First-principles data

tetragonal ZrTa2WC4(100) slab (No. 119), film thickness 8.9 Å | r2SCAN+SOC | DOS within ~0.2 eV of E_F 0.379 states/eV per atom
tetragonal MnSi2(001) slab (No. 139), film thickness 14.6 Å | DFT-r2SCAN | DOS within ~0.2 eV of E_F 0.362 states/eV per atom | spin polarisation near the Fermi level -26.95 % | largest atomic spin magnetic moment 2.386 μB
Pd8Au (I4/mmm), (100) surface, 8.3 Å film | WC | DOS within ~0.2 eV of E_F 2.124 states/eV per atom
Ti3Se (I-4), (110) surface, 14.2 Å film | DFT (LDA) | DOS within ~0.2 eV of E_F 1.089 states/eV per atom
monoclinic Nb2CoSi2(001) slab (No. 12), film thickness 15.9 Å | DFT-HSE06 | DOS within ~0.2 eV of E_F 0.385 states/eV per atom
YAlSi (P-62m), (10-10) surface, 6.0 Å film | DFT-r2SCAN | DOS within ~0.2 eV of E_F 0.355 states/eV per atom
orthorhombic Ca6Pd5Ag(010) slab (No. 65), film thickness 22.3 Å | DFT-HSE06 (remark: doubtful) | DOS within ~0.2 eV of E_F 0.272 states/eV per atom
Mg4Pd2Ag3 (P-3m1), (10-10) surface, 3.9 Å film | r2SCAN+D3(BJ)-ATM (remark: doubtful) | DOS within ~0.2 eV of E_F 0.263 states/eV per atom
orthorhombic Pt2PdB(100) slab (No. 63), film thickness 6.7 Å | DFT-PBEsol (remark: doubtful) | DOS within ~0.2 eV of E_F 0.449 states/eV per atom
hexagonal YbZnSn (No. 186) | r2SCAN+SOC (remark: doubtful) | DOS within ~0.2 eV of E_F 4.015 states/eV per atom
rhombohedral Au3Sb2(11-20) slab (No. 166), film thickness 4.0 Å | DFT-r2SCAN | DOS within ~0.2 eV of E_F 0.408 states/eV per atom
CaHg2 (P6/mmm) | r2SCAN+D3(BJ)-ATM+SOC | DOS within ~0.2 eV of E_F 0.405 states/eV per atom | avg. Fermi velocity v_F 6.413 10⁵ m/s
tetragonal Ti8Al(001) slab (No. 139), film thickness 5.9 Å | DFT-HSE06 | DOS within ~0.2 eV of E_F 0.746 states/eV per atom
cubic Ca2PtPd(110) slab (No. 225), film thickness 9.7 Å | HSEsol (remark: doubtful) | DOS within ~0.2 eV of E_F 0.312 states/eV per atom
trigonal AuCu5Sn6(11-20) slab (No. 162), film thickness 7.2 Å | DFT-HSE06 | DOS within ~0.2 eV of E_F 0.417 states/eV per atom
LaNiCu2 (P-1), (001) surface, 12.0 Å film | DFT-PBEsol | DOS within ~0.2 eV of E_F 0.625 states/eV per atom
orthorhombic WAs2(010) slab (No. 36), film thickness 11.7 Å | DFT (LDA) | DOS within ~0.2 eV of E_F 0.451 states/eV per atom
tetragonal BaRhPtIn2(100) slab (No. 129), film thickness 4.6 Å | optB88-vdW | DOS within ~0.2 eV of E_F 0.541 states/eV per atom
tetragonal Mg6AuZn(100) slab (No. 139), film thickness 11.4 Å | DFT-PBEsol | DOS within ~0.2 eV of E_F 0.425 states/eV per atom
cubic CoNiZnGe(110) slab (No. 216), film thickness 6.0 Å | r2SCAN+rVV10 (remark: doubtful) | DOS within ~0.2 eV of E_F 0.514 states/eV per atom | spin polarisation near the Fermi level -17.58 %
PdCu8, (100)-oriented film, film thickness ~12 Å, {110}-oriented with respect to the parent cubic axes, Zn in place of the outermost Cu | DFT-HSE06 | DOS within ~0.2 eV of E_F 0.279 states/eV per atom
tetragonal TiAu3Zn2 (No. 123) | DFT (LDA) | DOS within ~0.2 eV of E_F 0.697 states/eV per atom | largest atomic spin magnetic moment 0.001 μB
orthorhombic HfZr4CN4(010) slab (No. 44), film thickness 9.1 Å | DFT-PBEsol | DOS within ~0.2 eV of E_F 0.332 states/eV per atom
monoclinic ordered Hf0.5Ti0.5Ge2(110) slab (No. 12), film thickness 5.9 Å | optB88-vdW | DOS within ~0.2 eV of E_F 0.471 states/eV per atom